First-principles data

MgSn2O3 (space group #11), (010) surface, 8.0 Å thick film
functional: DFT-PBE
ionization potential: 4.7 eV

ZrSiO4 (space group #119), (100) surface, 7.4 Å thick film
functional: DFT-PBEsol
ionization potential: 5.8 eV

SnGeO4 (space group #65), (010) surface, 13.1 Å thick film
functional: DFT (LDA)
ionization potential: 7.8 eV

GeO2, film with its surfaces parallel to the (001) planes, slab thickness of about 9 Å
functional: DFT-HSE06
ionization potential: 9.3 eV

ferroelectric orthorhombic ZrO2, (100) surface, 5.3 Å thick film
functional: vdW-DF-cx
ionization potential: 7.1 eV

diamond cubic Si (space group Fd-3m), (111) surface, 15.8 Å film, hydrogen-capped
functional: DFT-PBEsol
ionization potential: 4.7 eV

Zn2SSe (space group #156), (11-20) surface, 3.9 Å thick film
functional: HSE06@PBE
ionization potential: 6.9 eV

Cs2HfCl6 (space group #225), (111) surface, 11.9 Å thick film
functional: DFT-PBEsol
ionization potential: 6.8 eV

Pb5S4Se (space group R-3m), (11-20) surface, 8.6 Å film
functional: DFT-r2SCAN
ionization potential: 4.9 eV

t-BaSnF4, ultrathin sheet, thickness 1 layer
functional: RPBE+D3
ionization potential: 5.5 eV

AlTaO4 (space group #12), (110) surface, 7.2 Å thick film
functional: HSE06@PBE
ionization potential: 8.5 eV

InGa2Al2P5 (space group #44), (100) surface, 3.9 Å thick film
functional: SCAN
ionization potential: 5.7 eV

CuPt-ordered In2AsSb, (11-20) surface, 4.5 Å thick film
functional: DFT-PBE
ionization potential: 4.9 eV

BiSbSeTe2 (space group Cm), (010) surface, 4.2 Å film
functional: LAK
ionization potential: 4.9 eV

BiSbTe3 (space group #160), ultrathin sheet, 2 layers thick
functional: r²SCAN+D4
remark: doubtful
ionization potential: 4.9 eV

HfO2 (space group #29), (100) surface, 5.2 Å thick film
functional: DFT-PBE
ionization potential: 7.2 eV

Pb2SSe (space group P4/nmm), (100) surface, 8.5 Å film
functional: LAK
ionization potential: 4.7 eV

Cd3SeTe2 (space group #44), (010) surface, 13.5 Å thick film
functional: DFT-r2SCAN
ionization potential: 5.6 eV

ZnSe, film with its surfaces parallel to the (10-10) planes, ~10 Å thick, outermost Se replaced by Te
functional: DFT (LDA)
ionization potential: 5.2 eV

BN, ultrathin sheet, in-plane strain εxx = εyy = +1.6%
functional: DFT-PBE
ionization potential: 5.9 eV

TlInS2-II, (11-20) surface, 5.8 Å thick film
functional: HSE06@PBE
ionization potential: 5.3 eV

Sr3CrN3 (space group #176), (0001) surface, 5.3 Å thick film
functional: DFT-r2SCAN
remark: doubtful
ionization potential: 2.3 eV

β-HfNBr, ultrathin sheet, thickness 1 layer
functional: DFT (LDA)
ionization potential: 6.3 eV

Hf4SeS7, ultrathin sheet
functional: HSEsol
ionization potential: 6.8 eV

CdTe, (110) film, about 9 Å thick
functional: PBEsol+D3(BJ)
ionization potential: 4.8 eV

corundum-type Ga2O3, (0001) surface, 6.7 Å thick film
functional: HSE06@PBE
ionization potential: 8.5 eV

Ge4H, ultrathin sheet
functional: DFT-HSE06
ionization potential: 4.6 eV

ZrSn2SeS5, ultrathin sheet
functional: DFT-r2SCAN
remark: doubtful
ionization potential: 6.7 eV

Pb4SnSe5 (space group #166), (11-20) surface, 6.6 Å thick film
functional: DFT (LDA)
ionization potential: 4.4 eV

TiPdSi (space group #216), (110) surface, 4.1 Å thick film
functional: DFT-PBEsol
ionization potential: 4.3 eV

BAs (space group #194), ultrathin sheet, 3 layers thick
functional: rev-vdW-DF2
ionization potential: 5.1 eV

Mo2S2SeTe (space group #8), ultrathin sheet, 2 layers thick
functional: HSE06@PBE
remark: doubtful
ionization potential: 4.0 eV